{"compound": "splitting of CHCCH* into CHC* and CH* on the TaSi2(10-12) surface with silicon as the outermost layer", "method": "harmonic transition-state theory on r²SCAN+rVV10//rev-vdW-DF2", "remark": "the same calculation in rev-vdW-DF2 missed its lab check on barriers; the surface itself rearranges", "log10 of the forward rate constant in s⁻¹ at 200 °C": 0.9, "log10 of the forward rate constant in s⁻¹ at 300 °C": 3.0, "log10 of the forward rate constant in s⁻¹ at 400 °C": 4.5, "log10 of the backward rate constant in site⁻¹ s⁻¹ at 300 °C and unit coverages": 0.1}
{"compound": "clean (0001) facet of Ru", "system": "reaction Ru(acac)2(CO)2 → Ru(acac)(CO)2* + acac* (Ru(acac)2(CO)2 = bis(acetylacetonato)dicarbonylruthenium), 1.57 nm² cell", "method": "optB88-vdW//r²SCAN+rVV10", "remark": "r2SCAN+rVV10 missed its lab check on barriers; a higher saddle may lie on the way; crowded by its periodic images; the adsorbed molecule has a nearly broken bond", "activation energy from the adsorbed state [eV]": 0.77}
{"compound": "bare Mo(110)", "system": "ordered monolayer of the carboxylic acid C11H5F17O2 (R-COOH → RCOO* + ½ H2, R = 1H,1H,2H,2H-perfluorodecyl), 3.58 molecules per nm², 1 per cell", "method": "rev-vdW-DF2", "remark": "not checked against measurements", "work function of the bare surface [eV]": 4.86}
{"compound": "SF6 on amorphous Si3N4 bearing NH2 and NH at 4.3 and 4.3 per nm², respectively", "system": "coverage 0.86 per nm², intact", "method": "r²SCAN+rVV10", "remark": "one small patch, and a learned potential made the glass; the surface is metastable, as it has a lower form", "d_min(F_ads···H_surf), nonbonded [Å]": 2.27, "largest S-F bond length change upon adsorption [Å]": 0.009}
{"compound": "amorphous oxide with a metal composition of In:Ga:Zn = 2:2:1", "system": "In atom (bonded to 6 O; 2.73 Å from the defect) at interstitial H (charge +1; as a hydroxyl; nearest metals In at 2.3 Å, Ga at 2.6 Å, In at 2.6 Å, In at 2.7 Å and Ga at 2.9 Å)", "method": "DFT (r2SCAN)", "remark": "such values missed their lab check, which had only other elements; a learned potential made the glass; the sign means little, as η is near 1", "¹¹⁵In quadrupolar coupling constant C_Q [MHz]": 200, "asymmetry parameter η of the electric field gradient tensor": 0.92}
{"compound": "amorphous In-Ga-Zn oxide (In:Ga:Zn = 5:1:3)", "system": "O atom (bonded to 1 In, 1 Ga and 1 Zn at 1.83 to 1.99 Å), defect-free, quenched sample 3", "method": "DFT (r2SCAN)", "remark": "such values missed their lab check; a learned potential made the glass", "NQCC C_Q for ¹⁷O [MHz]": 5.02, "asymmetry parameter η of the electric field gradient tensor": 0.26}
{"compound": "CH2C(CH)O* → CH2CO* + CH* on Ni(111)", "method": "optB88-vdW//rev-vdW-DF2", "remark": "the same calculation in rev-vdW-DF2 missed its lab check", "E_a from the adsorbed reactant [eV]": 0.54}
{"compound": "an isolated pair of neutral Cr and Ta atoms", "system": "lowest electronic state found, spin-unrestricted", "method": "scalar-relativistic r²SCAN", "net unpaired electron count at an internuclear distance of 1.3 Å": 1, "net unpaired electron count at an internuclear distance of 1.4 Å": 1, "net unpaired electron count at an internuclear distance of 1.5 Å": 1}